Computed values

With rev-vdW-DF2, we obtain for Bi2Pb3O3 (P21/m) a magnetic moment of 0.00 μB per atom.
With rev-vdW-DF2, we obtain for BiLaOSe2 (P4/nmm) a magnetic moment of 0.00 μB per atom.
Calculations on USr2N3Br (P4/nmm) with r2SCAN meta-GGA yield a magnetic moment of 0.00 μB per atom.
With r2SCAN meta-GGA, we obtain for Ba2YPaO6 (Fm-3m) a magnetic moment of 0.00 μB per atom.
With r2SCAN meta-GGA, we obtain for Ga2PtCa (Cmcm) a magnetic moment of 0.00 μB per atom.
Calculations on RhMg2 (P4/mmm) with r2SCAN meta-GGA yield a magnetic moment of 0.00 μB per atom.
Calculations on Al2Zn7Cu9Li (R3m) with r2SCAN meta-GGA yield a magnetic moment of 0.00 μB per atom.
Calculations on Mg3Pd2AuH3 (P-3m1) with r2SCAN meta-GGA yield a magnetic moment of 0.00 μB per atom.
With r2SCAN meta-GGA, we obtain for BiNaO2 (R-3m) a magnetic moment of 0.00 μB per atom.
Calculations on Pt2TlS3 (P63mc) with r2SCAN+rVV10 yield a magnetic moment of 0.00 μB per atom.
With GGA-PBE, we obtain for AlZr2 (I4/mmm) a magnetic moment of 0.00 μB per atom.
Calculations on SnLa2SbTe2 (P-4m2) with r2SCAN meta-GGA yield a magnetic moment of 0.00 μB per atom.